We ran r²SCAN+rVV10 on hexagonal MnK6S4 [P63mc, #186] and found that its centroid of the K-projected phonon DOS is 118 1/cm, its centroid of the Mn-projected phonon DOS is 166 1/cm and its centroid of the S-projected phonon DOS is 182 1/cm.

When tetragonal NaRbS [P4/nmm, #129] is calculated with r²SCAN+rVV10, the centroid of the Rb-projected phonon DOS is 72 1/cm, the centroid of the Na-projected phonon DOS is 180 1/cm and the centroid of the S-projected phonon DOS is 171 1/cm.

When dolomite-type barium titanium borate [R-3, #148] is calculated with r²SCAN, the centroid of the Ba-projected phonon DOS is 85 1/cm, the centroid of the Ti-projected phonon DOS is 316 1/cm, the centroid of the B-projected phonon DOS is 894 1/cm and the centroid of the O-projected phonon DOS is 480 1/cm.

When orthorhombic AlAsTe [Pca21, #29] is calculated with r²SCAN, the centroid of the Al-projected phonon DOS is 236 1/cm, the centroid of the As-projected phonon DOS is 169 1/cm and the centroid of the Te-projected phonon DOS is 115 1/cm.

We ran r²SCAN+rVV10 on orthorhombic LiRbCl2 [Cmcm, #63] and found that its centroid of the Rb-projected phonon DOS is 75 1/cm, its centroid of the Li-projected phonon DOS is 333 1/cm and its centroid of the Cl-projected phonon DOS is 132 1/cm.

We ran r²SCAN+rVV10 on CsNdCdTe3 [Cmcm] and found that its centroid of the Cs-projected phonon DOS is 52 1/cm, its centroid of the Nd-projected phonon DOS is 93 1/cm, its centroid of the Cd-projected phonon DOS is 96 1/cm and its centroid of the Te-projected phonon DOS is 95 1/cm.

We ran r²SCAN+U on cubic VLi6Cl8 [Fm-3m, #225] and found that its centroid of the Li-projected phonon DOS is 233 1/cm, its centroid of the V-projected phonon DOS is 211 1/cm and its centroid of the Cl-projected phonon DOS is 161 1/cm.

When orthorhombic CuBaF4 [Cmc21, #36] is calculated with r²SCAN, the centroid of the Ba-projected phonon DOS is 94 1/cm, the centroid of the Cu-projected phonon DOS is 221 1/cm and the centroid of the F-projected phonon DOS is 254 1/cm.